{"formula": "Pb₃S₂Se", "sg": "I4/mmm", "case": "(001) plane strained biaxially by +2.4%, remaining dimensions unchanged", "xc": "SevenNet-l3i5 (machine-learned potential)", "strain energy Es [meV per atom]": 11.84, "average in-plane stress (σxx + σyy)/2 (tensile > 0) [GPa]": 2.641}
{"formula": "Ti5SiN8", "sg": "I-4", "xc": "GLLB-SC", "remark": "doubtful", "orientationally averaged effective hole mass (harmonic average) [m₀]": 1.678}
{"formula": "In₂S₂Te", "sg": "I4₁md", "xc": "HSE06@PBE", "calculated smallest valence-to-conduction band gap at the same k-point [eV]": 2.406}
{"formula": "Gd₂Au₂GaP", "sg": "P-6m2", "xc": "SevenNet-0 (machine-learned potential)", "remark": "without LO-TO splitting", "highest phonon wavenumber at q = 0 (without LO–TO splitting) [1/cm]": 237}
{"formula": "cementite-type tricobalt carbide", "xc": "r2SCAN", "net spin moment [μB/atom]": 0.9}
{"formula": "ordered Ge₀.₅Si₀.₅O₂", "sg": "Cc", "xc": "HSE06@PBE", "calculated bandgap [eV]": 6.6}
{"formula": "GaInBN₃", "sg": "Cmcm", "xc": "rev-vdW-DF2", "average electron effective mass [m₀]": 0.23}
{"formula": "Pb3Sn2S2Se3", "sg": "R3m", "xc": "PBE", "frequency of the lowest Γ-point optical mode (negative values denote imaginary frequencies) [1/cm]": 24.03}